Q: What does derived from our DFT code (r2SCAN) and from the RPA on formation and cohesion (on r2SCAN's orbitals) give for TiV2 in I4/mmm?
A: The discrepancy in energy of formation between the random-phase approximation and the exchange-correlation functional is 0.207 eV per atom.

Task: estimate the derived from VASP (r2SCAN) and from the RPA on formation and cohesion (on r2SCAN's orbitals) result for CrB-type HfAl.
Answer: discrepancy in energy of formation between the random-phase approximation and the exchange-correlation functional 0.066 eV per atom

Task: estimate the derived from our DFT code (r2SCAN) and from the RPA on formation and cohesion (on r2SCAN's orbitals) result for ZrTiAs in I4/mmm.
Answer: discrepancy in energy of formation between the random-phase approximation and the exchange-correlation functional 0.05 eV per atom

Task: estimate the derived from our DFT code (r2SCAN) and from the RPA on formation and cohesion (on r2SCAN's orbitals) result for BiInO3 in Pna21.
Answer: discrepancy in energy of formation between the random-phase approximation and the exchange-correlation functional 0.021 eV per atom

Task: estimate the derived from VASP (r2SCAN) and from the RPA on formation and cohesion (on r2SCAN's orbitals) result for Pt8In in I4/mmm.
Answer: discrepancy in energy of formation between the random-phase approximation and the exchange-correlation functional 0.028 eV per atom

Task: estimate the derived from VASP (r2SCAN) and from the RPA on formation and cohesion (on r2SCAN's orbitals) result for HfPtAl in P-62c.
Answer: discrepancy in energy of formation between the random-phase approximation and the exchange-correlation functional 0.08 eV per atom

Q: What does derived from our DFT code (r2SCAN) and from the RPA on formation and cohesion (on r2SCAN's orbitals) give for Nb4AlC2 in P6_3/mmc?
A: The discrepancy in energy of formation between the random-phase approximation and the exchange-correlation functional is 0.002 eV per atom.

Task: estimate the derived from our DFT code (r2SCAN) and from the RPA on formation and cohesion (on r2SCAN's orbitals) result for ordered Hf0.5Zr0.5O2 in P2_1.
Answer: discrepancy in energy of formation between the random-phase approximation and the exchange-correlation functional 0.033 eV per atom

Task: estimate the derived from VASP (r2SCAN) and from the RPA on formation and cohesion (on r2SCAN's orbitals) result for Mg3ZrCu8 in P3m1.
Answer: discrepancy in energy of formation between the random-phase approximation and the exchange-correlation functional 0.00 eV per atom

Task: estimate the derived from ABINIT (r2SCAN) and from the RPA on formation and cohesion (on r2SCAN's orbitals) result for D022 HfGa3.
Answer: discrepancy in energy of formation between the random-phase approximation and the exchange-correlation functional 0.023 eV per atom

Q: What does derived from VASP (r2SCAN) and from the RPA on formation and cohesion (on r2SCAN's orbitals) give for rock-salt lanthanum monosulfide?
A: The discrepancy in energy of formation between the random-phase approximation and the exchange-correlation functional is 0.138 eV per atom.

Task: estimate the derived from our DFT code (r2SCAN) and from the RPA on formation and cohesion (on r2SCAN's orbitals) result for ordered PbHf0.5Zr0.5O3 in R3.
Answer: discrepancy in energy of formation between the random-phase approximation and the exchange-correlation functional 0.016 eV per atom